When a substitutional La impurity at the Sr site (La_Sr) in SrCaBi₆ in P4/mmm, no. 123 (1 in 4) is calculated with r2SCAN+rVV10 (remark: doubtful), the electronic density of states near the Fermi level (within about 0.4 eV) is 0.535 states/eV per atom. We ran PBEsol on a neutral Mn-on-Ti antisite defect (Mn_Ti) in TiMoMn₄ in F4̄3m, no. 216 (24-atom cell) and found that its electronic density of states near the Fermi level (within about 0.4 eV) is 1.366 states/eV per atom, its near-EF spin polarization is -6.48 %, its cell spin magnetic moment is 0.857 μ_B and its highest spin moment of any atom is 2.468 μ_B.